* trigonal PbCaSeO₆ (P312): RPA@r2SCAN formation energy per atom -1.39 eV per atom
* BaAg2AlTe4 (I-42m): vdW-DF-cx (remark: doubtful: it includes the strain energy of another functional's geometry) formation energy per atom -0.59 eV per atom
* rhombohedral Al₅In₂P₅As₂ (R3m): MACE-MPA-0 (machine-learned potential) formation energy per atom -0.45 eV per atom
* monoclinic Pt₂Nb₃TaSi₄ (Cm): GAM (remark: doubtful: it includes the strain energy of another functional's geometry) formation energy per atom -1.04 eV per atom
* WPd5Te (P4/mmm): r²SCAN formation energy per atom -0.04 eV per atom
* monoclinic MgGeIn₂Ga₂O₈ (Cm): HSE formation energy per atom -1.74 eV per atom
* orthorhombic Cr₂TiB₄ (Immm): r²SCAN formation energy per atom -0.63 eV per atom
* orthorhombic ordered K₀.₂₅Rb₀.₇₅I (Cmmm): SevenNet-0 (machine-learned potential) formation energy per atom -1.63 eV per atom
* orthorhombic Co₅IrMo₂ (Amm2): rev-vdW-DF2 formation energy per atom -0.14 eV per atom
* rhombohedral Ga₃In₄P₅As₂ (R3m): optPBE-vdW (remark: doubtful: it includes the strain energy of another functional's geometry) formation energy per atom 0.01 eV per atom
* tetragonal ZnAuPtNi (P4/mmm), in the ferromagnetic phase: r²SCAN formation energy per atom -0.24 eV per atom
* triclinic PbHf₂In₄O₁₂ (P1): SCAN (remark: doubtful: it includes the strain energy of another functional's geometry) formation energy per atom -2.33 eV per atom